Relaxed structures from a DFT study of the aqueous cleavage of the Si-Cl bond of Si(SiH3)3-Cl (a cluster model of silicon after a halogen's etch) by OH⁻; 6 further explicit waters

They can include metastable forms and fragments. Learned potentials proposed many of the starting structures.

The reactants' complex (1 Cl, 22 H, 7 O and 4 Si atoms, charge -1, singlet), relaxed in B3LYP-D4 in a continuum of water:
34
pbc="F F F"
Si -1.019 -0.846 -2.977
Si -1.166 1.374 -2.242
Si -2.784 1.797 -0.601
Si 0.849 2.541 -1.976
Cl -2.12 2.404 -3.922
O -1.35 0.124 3.321
O 2.283 -1.373 -0.592
O 0.869 1.423 2.12
O 0.069 0.18 -0.281
O 1.4 -2.512 1.553
O -1.03 -1.769 1.291
O 2.451 -0.649 3.023
H 0.402 -1.257 -3.12
H -1.681 -1.757 -2.007
H -1.686 -1.007 -4.297
H -2.501 1.134 0.694
H -2.869 3.266 -0.381
H -4.106 1.33 -1.1
H 2.01 1.617 -2.036
H 1.005 3.558 -3.05
H 0.864 3.243 -0.667
H -0.612 0.684 2.992
H 0.906 -0.311 -0.488
H 2.155 -1.95 -1.359
H 1.986 -1.92 0.217
H -1.365 -0.61 2.67
H 0.608 1.099 1.229
H -0.464 -0.487 0.219
H 1.497 0.732 2.447
H 1.625 -3.426 1.773
H -0.089 -2.174 1.414
H -1.587 -2.462 0.909
H 3.377 -0.572 2.753
H 2.075 -1.423 2.473

The products' complex (1 Cl, 22 H, 7 O and 4 Si atoms, charge -1, singlet), relaxed in B3LYP-D4 in a continuum of water:
34
pbc="F F F"
Si 2.024 1.256 2.757
Si 2.115 0.514 0.525
Si 3.368 -1.466 0.381
Si 3.07 2.185 -0.83
Cl -2.15 -3.389 -1.22
O -0.193 -1.163 -2.375
O -4.036 -0.831 -1.096
O -3.019 0.157 1.333
O -2.252 0.741 -2.564
O -1.391 1.839 -0.175
O -1.073 -1.738 1.256
O 0.578 0.123 -0.014
H 1.442 0.207 3.637
H 1.184 2.479 2.873
H 3.392 1.577 3.244
H 3.443 -1.942 -1.026
H 2.752 -2.537 1.209
H 4.749 -1.217 0.874
H 3.152 1.736 -2.246
H 4.444 2.495 -0.351
H 2.261 3.433 -0.781
H -0.758 -1.902 -2.054
H -3.814 -0.47 -0.21
H -3.519 -1.667 -1.146
H -2.344 -0.566 1.436
H -3.455 0.249 2.193
H -1.506 0.1 -2.619
H -2.964 0.218 -2.124
H -0.134 0.841 -0.054
H -2.018 1.398 0.442
H -1.393 -2.313 0.523
H -0.411 -1.151 0.828
H 0.175 -0.766 -1.556
H -1.716 1.57 -1.07

An intermediate (1 Cl, 22 H, 7 O and 4 Si atoms, charge -1, singlet), relaxed in B3LYP-D4 in a continuum of water:
34
pbc="F F F"
Si -2.178 -1.874 1.941
Si -1.186 0.233 1.753
Si -2.298 2.044 2.722
Si 1.15 0.356 1.7
Cl -0.674 -0.257 4.341
O -0.849 -0.984 -1.832
O 0.501 0.876 -2.84
O 3.03 0.514 -2.355
O -1.616 0.581 -0.001
O 0.779 -2.774 -0.448
O 3.354 -1.764 -0.909
O -0.578 2.546 -1.226
H -1.202 -2.899 2.384
H -3.306 -1.831 2.907
H -2.735 -2.318 0.629
H -2.915 2.911 1.674
H -1.363 2.895 3.503
H -3.393 1.585 3.615
H 1.624 1.475 2.557
H 1.784 -0.901 2.167
H 1.636 0.625 0.318
H -0.291 -0.244 -2.342
H 2.049 0.66 -2.588
H 0.313 1.058 -3.772
H -1.528 -1.307 -2.443
H -1.385 -0.135 -0.715
H 3.495 0.489 -3.204
H -1.237 1.453 -0.417
H 0.192 -2.173 -0.956
H 1.685 -2.426 -0.608
H 3.863 -2.379 -1.458
H 3.254 -0.947 -1.466
H 0.127 2.97 -0.712
H -0.101 1.942 -1.918
